Interstitial Pt in MgZnSe2 (space group P-4m2) (an ordered alloy) was studied in r2SCAN+rVV10 with HSE06 band edges (remark: a lower state may be missing), where its q_max (stable charge states) equals 2 e and its lowest stable charge state equals 0.00 e.
W on Zn's site in Zn4SeS3 (space group P-43m) (an ordered alloy) was studied in DD-RSH-CAM (remark: a charge may not be stable), where its q_max (stable charge states) equals 3 e and its lowest stable charge state equals -2 e.
A substitutional Ba impurity at the Al site in gallium aluminum antimonide GaAlSb2 (space group #115) (ordered phase of the alloy) was studied in r2SCAN+rVV10 with HSE06 band edges (remark: a further charge may be stable; this method missed its lab check), where its q_max (stable charge states) equals 0.00 e and its lowest stable charge state equals -1 e.
Be on Ga's site in Ga3AlP4 (space group P-43m) (an ordered alloy) was studied in DD-RSH-CAM (remark: this method missed its lab check), where its q_max (stable charge states) equals 0.00 e and its lowest stable charge state equals -1 e.